{"formula": "a free-standing (110) film of 8 cation layers cut from cubic (Fm-3m) HfO2", "case": "with 2 H2O taken up on each face per 36 Å² cell", "xc": "LDA on r2SCAN+rVV10 geometries", "remark": "the same calculation in r2SCAN+rVV10 missed its lab check; the film left that phase as it relaxed, and what it became depends on the search; rough, as the bare film leaves this phase", "average adsorption energy E_ads per H2O molecule, referenced to the clean slab (negative if favourable) [eV]": -2.216}
{"formula": "diamond cubic silicon", "case": "Ga–In complex (Ga_Si–In_Si), charge -1, spin 1/2, about C3v symmetry, nucleus: Si with 4 Si at 2.35 to 2.36 Å, 7.94 Å from the atom with the most spin, mean of 3 alike", "xc": "PBEsol on HSE06 geometries", "net spin within the atom's Voronoi cell [electrons]": 0.012}
{"formula": "cadmium-doped ZrO2, antipolar orthorhombic phase (Pbca), 6.25% of cation sites doped, 3.12% of oxygen sites vacant as compensation", "case": "no applied stress, one SQS realization with cell contents Zr30Cd2O62", "xc": "r2SCAN+rVV10", "remark": "not checked against measurements", "shortest cell edge in the pseudocubic setting [Å]": 5.027, "b_pc (a_pc ≤ b_pc ≤ c_pc) [Å]": 5.119, "longest edge of the pseudocubic cell [Å]": 5.269}
{"formula": "HfCl2* → HfCl* + Cl* on Si-terminated HfSi(210) (b < c < a)", "xc": "optB88-vdW//rev-vdW-DF2", "remark": "this method puts whole depositions too far uphill", "reaction energy relative to isolated adsorbed species, without coadsorbate interactions [eV]": 1.03}
{"formula": "low-density non-crystalline InGaZnO4 (mass density 5.53 g/cm³)", "case": "In atom (neighbours O at 2.04, 2.04, 2.07, 2.25 and 2.33 Å; nearest metal In at 3.08 Å; 3.67 Å from the defect) at an O vacancy (charge +1; the missing O was bonded to 2 In and 1 Ga; nearest metals Ga at 1.3 Å, In at 1.9 Å, In at 2.7 Å, Ga at 3.3 Å and Zn at 3.6 Å)", "xc": "HSE06 on r2SCAN geometries", "remark": "a learned potential made the glass; this form is never the stable one in HSE06", "atomic s spin population ρ_s in the PAW sphere [electrons]": 0.005, "p-electron spin moment of the atom within its PAW sphere [electrons]": 0.003, "spin-up minus spin-down d occupation in the atom's PAW sphere [electrons]": 0.001}
{"formula": "the gas-phase reaction AlMe(NH2)2 → AlMe(NH2) + NH2", "xc": "PBE0-D3(BJ)", "remark": "not checked against measurements", "bond dissociation enthalpy at 298 K [kJ/mol]": 430.5, "reaction entropy at 298 K and 1 bar [J/(mol K)]": 164}
{"formula": "InAl7N8", "sg": "Cm", "case": "Y on In's site, an ordered alloy", "xc": "HSE06", "remark": "the host's gap may be too narrow", "E(+/0) - E_VBM [eV]": 0.28, "E_CBM - E(+/0) [eV]": 4.27}
{"formula": "α-cristobalite SiO2(101) slab terminated by 4.9 single Si–OH groups per nm² of surface", "case": "etch step (*O)TiF3 + HF(g) → *OH + TiF4(g) (HF breaking the last Ti-O back bond; once the site has reacted with 2 HF; Ti in place of the reacting Si atom; the site also has a dative bond to *OH), lateral cell size: 1.63 nm²", "xc": "transition-state theory on HSE06-D3(BJ)//r2SCAN+rVV10 with a ωB97M-V cluster correction", "remark": "r2SCAN+rVV10 missed its lab check on barriers; a higher saddle may lie on the way; the products lie above the transition state", "log₁₀[r(1 Torr, 25 °C)/s⁻¹] for reaction from the gas phase (r per free site)": -6.8, "log₁₀[r(1 Torr, 250 °C)/s⁻¹] for reaction from the gas phase (r per free site)": -3.1, "log₁₀[r(1 Torr, 600 °C)/s⁻¹] for reaction from the gas phase (r per free site)": -1.1, "log10(k/s⁻¹) for barrier crossing from the adsorbed state at 25 °C": -4.5, "log10(k/s⁻¹) for barrier crossing from the adsorbed state at 250 °C": 2.5, "log10(k/s⁻¹) for barrier crossing from the adsorbed state at 600 °C": 6.2}